Simulation summary

Within rev-vdW-DF2, MoI4* → MoI3* + I* on Mo(110) precovered with 10.7 Si/nm² (1.12 nm² surface supercell) (remark: this method missed its lab check on clean surfaces' barriers) is found to have an apparent activation barrier, referenced to the gas-phase reactant of -3.07 eV.